## amorphous SiO2 with 4.1 OH per nm², reaction [CHO2]* + HfCl4 → Cl* + [CHO2]HfCl3 at a full inhibitor layer of HCOOH (bound by HCOOH + OH* → CHO2* + H2O; 4.1 per nm²), less one molecule per cell,, 1.45 nm² cell, gas at 10 Pa
transition-state theory on HSE06-D3(BJ)//r2SCAN+rVV10 results
remark: not checked against measurements; an unconfirmed saddle; one patch of a glass that a learned potential made; the slab has a lower form; with estimated vibrations
log10 of the net rate per site in s⁻¹ at 150 °C, for this reaction in the absence of competing ones: 2.3
log10 of the net rate per site in s⁻¹ at 250 °C, for this reaction in the absence of competing ones: 2.0
log10 of the net rate per site in s⁻¹ at 350 °C, for this reaction in the absence of competing ones: 1.6